First-principles data

Ni3AuSi6 (R-3m), r2SCAN structure / LAK / product ρλ of resistivity and mean free path (constant mean free path, along a) 13.3 ×10⁻¹⁶ Ω m² / product ρλ of resistivity and mean free path (constant mean free path, along c) 65.9 ×10⁻¹⁶ Ω m² / product ρλ of resistivity and mean free path (constant mean free path, from the conductivity's mean over directions) 18.1 ×10⁻¹⁶ Ω m²
SrPdIn2 (No. 63), after r2SCAN structural relaxation, unit cell with a < c < b / LAK / product ρλ of resistivity and mean free path (constant mean free path, along a) 20.3 ×10⁻¹⁶ Ω m² / product ρλ of resistivity and mean free path (constant mean free path, along b) 23.1 ×10⁻¹⁶ Ω m² / product ρλ of resistivity and mean free path (constant mean free path, along c) 14.6 ×10⁻¹⁶ Ω m² / product ρλ of resistivity and mean free path (constant mean free path, from the conductivity's mean over directions) 18.7 ×10⁻¹⁶ Ω m²
Mo3CoB3 (No. 63), r²SCAN geometry, a < b < c setting / LAK / product ρλ of resistivity and mean free path (constant mean free path, along a) 14.1 ×10⁻¹⁶ Ω m² / product ρλ of resistivity and mean free path (constant mean free path, along b) 21.9 ×10⁻¹⁶ Ω m² / product ρλ of resistivity and mean free path (constant mean free path, along c) 13.1 ×10⁻¹⁶ Ω m² / product ρλ of resistivity and mean free path (constant mean free path, from the conductivity's mean over directions) 15.5 ×10⁻¹⁶ Ω m²
K2SrIn7 (No. 63), r²SCAN geometry, a < b < c setting / HSE06 / product ρλ of resistivity and mean free path (constant mean free path, along a) 33.9 ×10⁻¹⁶ Ω m² / product ρλ of resistivity and mean free path (constant mean free path, along b) 47.8 ×10⁻¹⁶ Ω m² / product ρλ of resistivity and mean free path (constant mean free path, along c) 51.5 ×10⁻¹⁶ Ω m² / product ρλ of resistivity and mean free path (constant mean free path, from the conductivity's mean over directions) 43.0 ×10⁻¹⁶ Ω m²
YRu2Si2 (No. 139) / LAK (remark: not checked against measurements) / product ρλ of resistivity and mean free path (constant mean free path, along a) 15.7 ×10⁻¹⁶ Ω m² / product ρλ of resistivity and mean free path (constant mean free path, along c) 9.88 ×10⁻¹⁶ Ω m² / product ρλ of resistivity and mean free path (constant mean free path, averaged over directions) 13.1 ×10⁻¹⁶ Ω m²
YRh2Si2 (No. 139), DFT-r2SCAN optimised crystal structure / HSE06 / product ρλ of resistivity and mean free path (constant mean free path, along a) 20.5 ×10⁻¹⁶ Ω m² / product ρλ of resistivity and mean free path (constant mean free path, along c) 11.7 ×10⁻¹⁶ Ω m² / product ρλ of resistivity and mean free path (constant mean free path, from the conductivity's mean over directions) 16.4 ×10⁻¹⁶ Ω m²
LuGa3 (Pm-3m) / LAK (remark: not checked against measurements) / product ρλ of resistivity and mean free path (constant mean free path) 9.22 ×10⁻¹⁶ Ω m²
trigonal SrGe2, DFT-r2SCAN optimised crystal structure / LAK / product ρλ of resistivity and mean free path (constant mean free path, along a) 105 ×10⁻¹⁶ Ω m² / product ρλ of resistivity and mean free path (constant mean free path, along c) 282 ×10⁻¹⁶ Ω m² / product ρλ of resistivity and mean free path (constant mean free path, from the conductivity's mean over directions) 133 ×10⁻¹⁶ Ω m²